Simulation summary

Within PET-OMat-S (machine-learned potential), a substitutional Sb impurity at the Te site in Pb3Se3SnTe (Cm, no. 8) (1 of 4 replaced) is found to have a substitutional energy of 1.0 eV. Within r²SCAN, Ge substituting for Al in fluorite-type PtAl2 (Fm-3m) (1 in 16) (remark: doubtful: it includes the strain energy of another functional's geometry) is found to have a substitutional energy of 0.8 eV. Within GGA-PBE, a substitutional Ca impurity at the Ba site in BaPbSSe (R3m, no. 160) (1 of 7 replaced) is found to have a substitutional energy of 0.0 eV. Within PET-OMat-S (machine-learned potential), a substitutional Si impurity at the N site (site 1 of 4) in ordered Ga0.75Al0.25N (P3m1, no. 156) (1 of 16 replaced) is found to have a substitutional energy of 6.9 eV. A substitutional As impurity at the Ge site (next to 1 Ge and 3 Sn) in ordered Sn0.25Ge0.75 (R3m, no. 160) (1 of 21 replaced) was studied in GGA-PBE (remark: doubtful: it includes the strain energy of another functional's geometry), where its substitutional energy equals 0.1 eV. Within SevenNet-0 (machine-learned potential), a substitutional Re impurity at the W site in a sheet of tungsten ditelluride (1 of 12 replaced) is found to have a substitutional energy of 0.0 eV. Within AM05, a substitutional Ge impurity at the Si site (site 2 of 2) in C6Si5Sn (P31m, no. 157) (1 of 15 replaced) (remark: doubtful: it includes the strain energy of another functional's geometry) is found to have a substitutional energy of 1.2 eV. Within optB88-vdW, a substitutional Nb impurity at the W site (site 2 of 2) in Si8TaW3 (P4/mmm, no. 123) (1 of 6 replaced) (remark: doubtful: it includes the strain energy of another functional's geometry) is found to have a substitutional energy of -0.5 eV. A substitutional Si impurity at the C site (site 1 of 2) in C3HfTa2 (Immm, no. 71) (-1.5% biaxial strain in the (001) plane (cubic {110}), 1 in 15 substituted) was studied in r²SCAN, where its substitutional energy equals 4.8 eV. Cr substituting for Mo in WMoO6 (P4mm) (1 in 4) was studied in GGA-PBEsol, where its substitutional energy equals 2.4 eV. A substitutional S impurity at the I site in Br3Cs2IPt (Amm2, no. 38) (1 of 4 replaced) was studied in GGA-PBEsol, where its substitutional energy equals 1.5 eV. A substitutional In impurity at the Hg site in Al2HgS4 (I4_1/amd, no. 141) (1 of 4 replaced) was studied in GGA-PBE (remark: doubtful), where its substitutional energy equals 0.1 eV. Within PET-MAD-S 1.6 (machine-learned potential), Ag substituting for Mg in MgAl7 (R-3m) (1 in 4) is found to have a substitutional energy of -0.5 eV. A substitutional Ga impurity at the Si site (site 1 of 2) in 4H-silicon carbide (1 of 16 replaced) was studied in r²SCAN+D3(BJ) (remark: doubtful: it includes the strain energy of another functional's geometry), where its substitutional energy equals 2.6 eV. Within GGA-PBEsol, Co substituting for Si (next to 1 Si and 3 Sn) in Si3CSn2 (P3m1) (1 in 12) is found to have a substitutional energy of 0.7 eV. A substitutional Nb impurity at the Sc site in ScTa2V (Pmm2, no. 25) (1 of 8 replaced) was studied in r²SCAN (remark: doubtful: it includes the strain energy of another functional's geometry), where its substitutional energy equals -2.9 eV. Within MACE-MPA-0 (machine-learned potential), a substitutional Cd impurity at the Ag site in AgCuGa2Se4 (I-4, no. 82) (1 of 4 replaced) is found to have a substitutional energy of -0.4 eV. Within GGA-PBEsol, a substitutional Ga impurity at the Al site in alpha-aluminium fluoride (1 of 8 replaced) is found to have a substitutional energy of 3.9 eV. Within r²SCAN+D4, a substitutional As impurity at the Te site in mercury telluride (P3_221, no. 154) (1 of 12 replaced) (remark: doubtful: it includes the strain energy of another functional's geometry) is found to have a substitutional energy of 1.0 eV. A substitutional S impurity at the Cl site in a sheet of zirconium nitride chloride (1 of 8 replaced) was studied in GGA-PBE (remark: doubtful: it includes the strain energy of another functional's geometry), where its substitutional energy equals 2.8 eV. Within r²SCAN, a substitutional Nb impurity at the Ta site in a sheet of S4TaW (1 of 6 replaced) is found to have a substitutional energy of 0.0 eV. Re substituting for Mo (site 1 of 3) in Mo2S3Se (P-6m2) (1 in 12) was studied in PBE+D3(BJ), where its substitutional energy equals 1.6 eV. Within PET-OMat-S (machine-learned potential), a substitutional As impurity at the S site (site 2 of 2) in Mg3S2Se (P3m1, no. 156) (1 of 8 replaced) is found to have a substitutional energy of 3.2 eV. A substitutional Ge impurity at the As site (site 4 of 6) in AlAs6In5 (P1, no. 1) (1 of 12 replaced) was studied in LDA (remark: doubtful: it includes the strain energy of another functional's geometry), where its substitutional energy equals 1.2 eV. Si substituting for Ga (site 1 of 2) in Ga3AlAs4 (P-4m2) (under +1% of biaxial strain in the (001) plane, 1 in 12) was studied in r²SCAN+D3(BJ)-ATM (remark: doubtful), where its substitutional energy equals 1.6 eV. A substitutional Cu impurity at the Mg site (site 2 of 2) in ordered Mg0.6Zn0.4O (R-3m, no. 166) (1 of 12 replaced) was studied in r²SCAN (remark: doubtful: it includes the strain energy of another functional's geometry), where its substitutional energy equals 5.1 eV. Ga substituting for Si (site 4 of 5) in GeSi5N8 (Pm) (1 in 10) was studied in SevenNet-l3i5+D3(BJ) (machine-learned potential), where its substitutional energy equals 3.8 eV. In substituting for Si in Li2Si (R-3m) (1 in 8) was studied in SevenNet-l3i5 (machine-learned potential), where its substitutional energy equals 0.5 eV. Within GGA-PBEsol, a substitutional N impurity at the C site (site 1 of 3) in C6Ta5Zr (P-3m1, no. 164) (1 of 24 replaced) is found to have a substitutional energy of -1.0 eV. A substitutional I impurity at the Te site in ordered MgTe0.5Se0.5 (P-4m2, no. 115) (1 of 8 replaced) was studied in LDA (remark: doubtful: it includes the strain energy of another functional's geometry), where its substitutional energy equals 0.6 eV. Mn substituting for Co in CoNiSi4 (R-3m) (1 in 4) was studied in GGA-PBE, where its substitutional energy equals 1.1 eV. Within GGA-PBEsol, a substitutional Bi impurity at the Se site in Cu4OSe (P-43m, no. 215) (1 of 4 replaced) is found to have a substitutional energy of 1.8 eV.